Simulation summary

vdW-DF-C09 gives the (0 1 0) surface plane of Au₄CuGa [Cmmm, no. 65] (10.9 Å slab) a near-Fermi-level density of states (DOS, window half-width ≈ 0.2 eV) of 0.336 states/eV per atom.

hybrid DFT (HSE06) gives a (001) film of YMnGe (about 14 Å thick (on the ordered crystal's own axes), with Ga for the outermost Y) a net magnetization of 1.25 μ_B/atom.

DFT (r2SCAN) gives Pd substituting for In in Ni3In [P63/mmc] (1 in 6) a near-Fermi-level density of states (DOS, window half-width ≈ 0.4 eV) of 0.930 states/eV per atom, a degree of spin polarisation around EF of -51.37 %, a total spin moment ms of the cell of 7.1 μB and a maximum local spin moment of 0.481 μB.

PBEsol+DMFT gives the (0 1 0) surface plane of BaFeN₃ [C2/m, no. 12] (4.4 Å slab) a highest long-lived on-site d-electron moment in the paramagnetic (PM) phase of 0.977 μB, a highest instantaneous on-site magnetic moment of the d electrons of 2.039 μB and a quasiparticle mass enhancement of 2.212.